Calculated properties

Calculations on Sc8Bi7Se [Fm-3m] with r²SCAN yield a phonon-limited resistivity at 300 K along the best direction in r2SCAN of 27.97 μΩ cm, a ratio of the highest to the lowest resistivity by direction in r2SCAN of 1.00, a phonon-limited resistivity at 77 K by Ziman's formula of 4.25 μΩ cm, a rise of the phonon-limited resistivity with temperature at 300 K in r2SCAN of 0.363 % per K, a Drude lifetime of the electrons at 300 K in r2SCAN of 22.7 fs and a plasma energy in r2SCAN of 2.78 eV.